First-principles data

Be interstitial in a-Ta39Al14N47, atom relaxed after insertion at the largest voids, unweighted mean over sites; r²SCAN (remark: a learned potential made the glass); m_Be at the transition state (TS) of the lowest-barrier hop: 0 μ_B; distance from Be to its nearest atom at the easiest hop's saddle: 1.61 Å